Within r²SCAN, Sr2YInS5 (space group No. 36) is found to have a formation enthalpy of -1.99 eV atom⁻¹.
TaNbMo (space group No. 42) was studied in r²SCAN, where its formation enthalpy equals -0.07 eV atom⁻¹.
Within r2SCAN+rVV10, Na3GaSe3 (space group No. 14) is found to have a formation enthalpy of -1.14 eV atom⁻¹.
Y7FeCl12 (space group No. 148) was studied in r2SCAN+rVV10, where its formation enthalpy equals -2.18 eV atom⁻¹.
Hf3TiAs4 (space group No. 156) was studied in r²SCAN, where its formation enthalpy equals -1.13 eV atom⁻¹.
Cs2PbThS4 (space group P2/m) was studied in r2SCAN+rVV10, where its formation enthalpy equals -1.64 eV atom⁻¹.
K3NpCl6 (space group P21/c) was studied in r2SCAN+rVV10, where its formation enthalpy equals -2.38 eV atom⁻¹.
Within r²SCAN, MgZrTi2N (space group No. 123) is found to have a formation enthalpy of -0.77 eV atom⁻¹.
MgRh2Sn2 (space group P4/mbm) was studied in r²SCAN, where its formation enthalpy equals -0.45 eV atom⁻¹.
Mo5NiRh6 (space group Immm) was studied in r²SCAN, where its formation enthalpy equals -0.14 eV atom⁻¹.
Within r2SCAN+rVV10, Cs2LiScBr6 (space group No. 166) is found to have a formation enthalpy of -2.03 eV atom⁻¹.
Sr2Pt4Al3Ge (space group No. 115) was studied in r²SCAN, where its formation enthalpy equals -1.01 eV atom⁻¹.
Mg4Pd2InGa (space group No. 187) was studied in r²SCAN, where its formation enthalpy equals -0.46 eV atom⁻¹.
Within r2SCAN+U, NaCeMnWO6 (space group No. 160) is found to have a formation enthalpy of -2.56 eV atom⁻¹.
Within r2SCAN+rVV10, C18H14F6N2 (space group No. 14) is found to have a formation enthalpy of -0.36 eV atom⁻¹.
GaZr5S8 (space group No. 12) was studied in r²SCAN, where its formation enthalpy equals -1.61 eV atom⁻¹.